DFT results

At the r2SCAN level, FeCo4Pt [P6/mmm] (+4.5% shear, axes [0001] and [11-20]) shows a magnetization M of 1.81 μB per atom. According to r2SCAN, TbNiBi [F-43m] has a magnetization M of 2.00 μB per atom. At the PBEsol level, Gd4PtHg2Ga [Pmmm] (-2.25% uniaxial strain parallel to [010]) shows a magnetization M of 3.57 μB per atom. At the HSE06 level, TaMn2Ga [P4/mmm] shows a magnetization M of 1.29 μB per atom. According to PBEsol, FeNi3B4 [Pmm2] has a magnetization M of 0.13 μB per atom. At the PBEsol+SOC level, CrB2 [Cmmm] (AFM ↑↑↓↓) shows a magnetization M of 0.00 μB per atom. At the rev-vdW-DF2 level, MnIr3O8 [R-3m] (+2% uniaxial strain parallel to [11-20]) shows a magnetization M of 0.20 μB per atom. At the HSE06 level, Co4Pt5Cu [P4/mmm] (ε_biax = +3% in the (001) plane, all other strains zero) shows a magnetization M of 1.05 μB per atom. According to rVV10, Li2ReCl6 [P-31m] (using the Li2ReBr6 cell parameters) has a magnetization M of 0.33 μB per atom. According to PBEsol+SOC, Cs3MnO4 [I-42m] has a magnetization M of 0.25 μB per atom. At the v2-sregTM level, Mn3B4 [Immm] (external pressure of 16 GPa) shows a magnetization M of 0.81 μB per atom. At the HSE06 level, MnTe [P4/nmm] (remark: not the ground state) shows a magnetization M of 2.10 μB per atom. When Fe3Co (phase not stated) is measured, the saturation moment per atom is 2.5 μB (approximate peak value of Fe-Co alloys near this composition). At the r2SCAN level, Fe3Co [Immm] shows a magnetization M of 2.47 μB per atom. According to PBEsol, L21 ZrCo2Ga ((001) in-plane biaxial strain of +2%) has a magnetization M of 0.24 μB per atom. According to PBEsol+SOC, UPt2In [I4/mmm] ((001) in-plane biaxial strain of +2%) has a magnetization M of 0.00 μB per atom. At the PBEsol+SOC level, CrTa4NbC6 [P2/m] shows a magnetization M of 0.15 μB per atom. At the PBEsol level, MgY5Mn3Ni3 [Imm2] (using the MgSc5Mn3Ni3 cell parameters) shows a magnetization M of 0.49 μB per atom. According to r2SCAN, Fe3InSn2 [P6/mmm] (at 4 GPa) has a magnetization M of 0.00 μB per atom. At the HSE06 level, RbVS2O8 [C2/m] shows a magnetization M of 0.17 μB per atom. At the PBEsol level, Pb2RuTaO6 [P4/mmm] (external pressure of 5 GPa) shows a magnetization M of 0.09 μB per atom. According to SCAN, KCdCrBr6 [P312] ((0001) in-plane biaxial strain of +1%) has a magnetization M of 0.33 μB per atom. At the r2SCAN level, VNiSi3 [Cmmm] shows a magnetization M of 0.37 μB per atom. According to PBEsol+SOC, Fe2As2N3Br3 [P1] has a magnetization M of 0.00 μB per atom. At the HSE06 level, Mo3Co3Ni2 [Pmm2] (using the Mo3Co3Pt2 cell parameters) shows a magnetization M of 1.03 μB per atom.